Calculated properties

crystal, functional, γ_int [J/m2]
Zr/Ge (110) stack, DFT (r2SCAN), -1.68
ZrGe₂/InGaAs₂ (110) stack, DFT (r2SCAN), 0.625
Ca₅Si₃/Si (111) stack, DFT (r2SCAN), 0.456
Hf₃Ge₂/Si (111) stack, DFT (r2SCAN), 0.405
HfSi on Si(001), DFT (r2SCAN), 1.82
V₃Si/ZnS (110) stack, DFT (r2SCAN), 0.623
Sr/In₂AsP (001) stack, DFT (r2SCAN), -3.61
NiGe/ZnS (001) stack, DFT (r2SCAN), 1.37
Cu/Si (110) stack, DFT (r2SCAN), 0.858
La₅Si₃/Ge (001) stack, DFT (r2SCAN), -0.726
Er on InP(001), DFT (r2SCAN), -3.43
NiGe on In2AsP(001), DFT (r2SCAN), 1.00